Calculated properties

tetragonal Sc2Ag3 [I4/mmm]
functional: DFT (r2SCAN)
density of states within about 0.2 eV of the Fermi level: 0.619 states/eV per atom

tetragonal BaAuZnGa2(1 0 0) surface [I-4m2], 4.6 Å film
functional: DFT-PBEsol
theoretical band gap: 0.00 eV

Li8TeSe3O16 [P2]
functional: SCAN
energy of formation: -1.55 eV per atom

orthorhombic Ba2Pd3As3 [Immm], neutral palladium vacancy (VPd) (site 2 of 4), 32-atom cell, from the pure elements
functional: GAM
remark: doubtful: it includes the strain energy of another functional's geometry
defect formation energy: 0.91 eV

ilmenite-type ZnSiO3 [R-3], (11-20) surface, 9.5 Å film
functional: DFT (LDA)
remark: doubtful: it includes the strain energy of another functional's geometry
surface energy: 1.55 J/m²

BaMnPtO6 [P312], (11-20) surface, 5.1 Å film
functional: PBEsol+DMFT
largest lasting moment of a d shell in the paramagnet: 1.805 μB
largest instantaneous moment of a d shell: 2.350 μB

monoclinic Sb4As2Te3S [Cm]
functional: r2SCAN-L
remark: doubtful: it includes the strain energy of another functional's geometry
energy of formation: -0.08 eV per atom

tetragonal Nb2VPd9 [P4/mmm], neutral palladium vacancy (Vac_Pd) (site 1 of 4), 24-atom cell, from the pure elements
functional: r2SCAN+D3(BJ)
remark: doubtful: it includes the strain energy of another functional's geometry
defect formation energy: 2.44 eV